Computed values

Formula	Theory	Remark	per-path rate constant for adatom exchange with a surface atom at 25 °C [s⁻¹]	per-path rate constant for adatom exchange with a surface atom at 100 °C [s⁻¹]	per-path rate constant for adatom exchange with a surface atom at 250 °C [s⁻¹]	per-path rate constant for adatom exchange with a surface atom at 400 °C [s⁻¹]
isolated tungsten adatom on the (100) surface of copper subjected to 1.5% tensile biaxial strain	transition-state theory on r²SCAN+rVV10	not checked against measurements; functionals disagree on its spin; the prefactor is assumed, and may be tenfold off	7200	370000	3.4e+07	4.1e+08
lone Cu adatom on the Bi-alloyed Mo(110) surface, with Bi in 25% of top-layer sites	transition-state theory on RPBE with r²SCAN+rVV10's prefactor	not checked against measurements; the added element's arrangement is assumed; the prefactor is assumed, and may be tenfold off	1.5e-06	0.0089	180	43000